{"formula": "RuPtNi2", "sg": "P4/mmm", "case": "Au substituting for Pt, 1 in 8", "xc": "DFT (PBEsol)", "DOS near EF (about ±0.4 eV) [states/eV per atom]": 1.278}
{"formula": "Pb₆S₂Se₃Te", "sg": "P3̄m1", "case": "neutral sulfur monovacancy (V(S)), vs. pure elements, 36 atoms/cell", "xc": "DFT (PBEsol)", "defect formation enthalpy ΔHf [eV]": 2.02}
{"formula": "Ni₃YSi₃", "sg": "I4/mmm", "case": "gold atom occupying a nickel lattice site (Au(Ni)) (5-fold site), 1 out of 12", "xc": "HSE06 hybrid DFT", "DOS near EF (about ±0.4 eV) [states/eV per atom]": 0.277}
{"formula": "La2FeNiGe4", "sg": "Amm2", "case": "neutral Ni vacancy, 32-atom cell, from the pure elements", "xc": "DFT (PBEsol)", "remark": "doubtful", "defect formation enthalpy ΔHf [eV]": 1.10}